DFT results

Within HSE06, C(Si)^{×} (4-fold site) in C3 Si5 (space group I-42m) (32-atom cell, C-rich) (remark: doubtful: it includes the strain energy of another functional's geometry) is found to have a defect formation energy of -1.33 eV.
Within r2SCAN, V(Sb)^{×} (site 5 of 6) in As1 In7 Sb6 (space group R3m) (42-atom cell, from the pure elements) is found to have a defect formation energy of 2.65 eV.